First-principles data

Li$_{3}$Al$_{2}$O$_{4}$ in P$\bar{3}$m1, #164
functional: r2SCAN
average volume per atom: 9 Å³ per atom